Calculations on the (0001) hcp barium surface (thickness t = 14.2 Å) with r2SCAN+D3(BJ) yield a specific surface energy of 0.38 J/m².

Calculations on the (11-20) rhombohedral BaRh2Zn surface (#166) (thickness t = 11.1 Å) with HISS+SOC (remark: doubtful: it includes the strain energy of another functional's geometry) yield a specific surface energy of 1.04 J/m².

Calculations on the (110) cubic CoNiAs surface (#216) (thickness t = 3.8 Å) with hybrid DFT (HSE06) (remark: doubtful: it includes the strain energy of another functional's geometry) yield a specific surface energy of 1.41 J/m².

With r2SCAN+D3(BJ), we obtain for the (100) tetragonal PdZrAs2 surface (#129) (thickness t = 3.9 Å) a specific surface energy of 1.36 J/m².

Calculations on the (110) tetragonal HfCu4Zn4 surface (#139) (thickness t = 11.9 Å) with HSE12 (remark: doubtful: it includes the strain energy of another functional's geometry) yield a specific surface energy of 1.17 J/m².

Calculations on the (001) tetragonal Hf4TaN4 surface (#87) (thickness t = 6.8 Å) with PET-OMat-S (machine-learned potential) yield a specific surface energy of 1.34 J/m².

Calculations on the (010) surface of Ta6W5Mo (Immm) (6.8 Å film) with EAM (force field) yield a specific surface energy of 2.25 J/m².

Calculations on the (100) tetragonal MgCu2GeSe4 surface (#121) (thickness t = 8.6 Å) with hybrid DFT (HSE06) yield a specific surface energy of 0.79 J/m².

With r2SCAN+rVV10, we obtain for the (10-10) surface of PtNi3 (R-3m) (6.0 Å film) (remark: doubtful: it includes the strain energy of another functional's geometry) a specific surface energy of 2.40 J/m².

With optPBE-vdW, we obtain for the (110) surface of RbSb2Se4 (P-1) (10.6 Å film) (remark: doubtful: it includes the strain energy of another functional's geometry) a specific surface energy of 0.29 J/m².

Calculations on the (001) tetragonal Ni8Sb surface (#139) (thickness t = 5.4 Å) with PET-OMat-S (machine-learned potential) yield a specific surface energy of 1.97 J/m².

With SevenNet-0 (machine-learned potential), we obtain for the (010) orthorhombic Ca2MgPd2 surface (#71) (thickness t = 11.7 Å) a specific surface energy of 0.85 J/m².

With HSEsol, we obtain for the (001) surface of Mg8PdAu2 (Immm) (6.2 Å film) (remark: doubtful: it includes the strain energy of another functional's geometry) a specific surface energy of 1.00 J/m².

Calculations on the (001) monoclinic Zn2WO4 surface (#15) (thickness t = 4.3 Å) with PET-MAD-S 1.6 (machine-learned potential) (remark: doubtful: the cells may differ in a second way, such as a distortion that only some of them made, so their differences needn't come from the stated change) yield a specific surface energy of 0.84 J/m².

With r2SCAN+D3(BJ)-ATM, we obtain for the (11-20) surface of Cd2Zn3Se5 (R3m) (4.1 Å film) a specific surface energy of 0.39 J/m².

Calculations on the (010) orthorhombic SnSeTe surface (#62) (thickness t = 6.0 Å) with MS-B86bl (remark: doubtful: it includes the strain energy of another functional's geometry) yield a specific surface energy of 0.21 J/m².